Calculations on Hf6Te3Se [Amm2] with r2SCAN+D3(BJ) yield a DOS within ~0.4 eV of EF of 0.436 states/eV per atom, a frequency of the highest optical mode at Γ in the computed cell of 193.2 cm-1 and a ΔE_mix vs. I4/mmm Hf3Te2 and I4/mmm Hf3Se2 of 9.313 meV/atom.
With BEEF-vdW, we obtain for Cd3Be3S5Te [No. 156] a DOS within ~0.4 eV of EF of 0.083 states/eV per atom.